ZrO₂:Mg,Nb (3.12 and 6.25 cat%, respectively) in the monoclinic P21/c phase (unstressed, disorder represented by a single Zr₂₉Nb₂MgO₆₄ quasirandom cell) was studied in DFT (PBEsol) (remark: not checked against measurements), where its shortest edge length of the pseudo-cubic unit cell equals 5.112 angstrom, its middle pseudocubic lattice parameter equals 5.195 angstrom and its largest of the three pseudocubic cell lengths equals 5.286 angstrom.
Substitutional Br (Br_C) in diamond (C) (N_defect = 1e20 cm^-3, charge state +1, free-carrier scattering omitted) was studied in r2SCAN + T-matrix and Boltzmann transport (remark: this method missed its lab check on dopants that give free carriers), where its phonon thermal conductivity at 300 K with the defect's mass mismatch but unchanged force constants equals 585 W/(m·K) and its LTC at 300 K with the defect modelled solely by changes in interatomic force constants equals 546 W/(m·K).
freestanding 1T-PtSe₂ monolayer with one Bi adatom was studied in rev-vdW-DF2 (remark: depends on the cell's size; not checked against measurements), where its neutral-state formation energy with the Bi chemical potential set to elemental solid Bi equals 1.43 eV.
Within RPBE//rev-vdW-DF2, CCOH on the (0001) surface of ruthenium (remark: the same calculation in rev-vdW-DF2 missed its lab check) is found to have a ΔE_f (vs. CH₄(g), H₂O(g), H₂(g)) of 3.42 eV.